{"formula": "trigonal Mg₁₀Hg₂B₁₈O₃₉", "sg": "P3m1", "xc": "HSE06", "calculated band gap [eV]": 5.0}
{"formula": "tetragonal MgBe₄O₅", "sg": "I4̄", "xc": "r2SCAN+rVV10", "density [g/cm³]": 3.04, "energy above competing phases [meV/atom]": 101, "cohesive energy [eV/atom]": 6.07}
{"formula": "NaLiMgZn2Sn2S8", "sg": "P-4", "xc": "HSE06", "calculated band gap [eV]": 2.7}
{"formula": "Zr2TaWC3N", "sg": "P3m1", "xc": "r2SCAN", "magnetic moment [μB/atom]": 0.0}
{"formula": "tetragonal Ag₃Hg₂Al₃Te₈", "sg": "P4̄", "xc": "HSE06", "calculated least direct gap [eV]": 1.37}
{"formula": "monoclinic Hf₅Ru₈In₅(001)", "sg": "C2/m", "xc": "r2SCAN", "work function [eV]": 3.4}
{"formula": "BiZr8Te15", "sg": "C2/m", "xc": "r2SCAN", "magnetic moment [μB/atom]": 0.0}
{"formula": "tetragonal Mg₂PtO₄", "sg": "I4̄2d", "xc": "HSE06", "calculated least direct gap [eV]": 3.82}
{"formula": "orthorhombic Sc₅AsSe₄(010)", "sg": "Immm", "xc": "r2SCAN", "remark": "on (010), N next to Sc, H to As and Sc", "barrier to splitting adsorbed NH3 in r2SCAN [eV]": 1.64, "barrier to splitting gaseous NH3 in r2SCAN [eV]": 0.65, "transition-state energy for splitting NH3 in r2SCAN [eV]": 0.65}
{"formula": "monoclinic LiCuCdSiSe₂S₂", "sg": "C2", "xc": "HSE06", "calculated band gap [eV]": 2.8}
{"formula": "trigonal La₃GdNi₄", "sg": "P3m1", "xc": "r2SCAN", "bulk modulus [GPa]": 42}
{"formula": "MoGeSi", "sg": "P4/nmm", "case": "interstitial H", "xc": "r2SCAN", "binding energy of one added H atom [eV]": -1.08, "volume that one added H atom takes up [Å³]": 3.0, "change of the cell's net moment with one H atom added [μB]": 0.00}